orthorhombic TaTiSi2 [Pmn21, #31]
functional: r2SCAN meta-GGA
formation energy: -0.64 eV/atom

tetragonal NaCuC2 [P4/mmm, #123]
functional: r²SCAN+SOC
formation energy: 0.23 eV/atom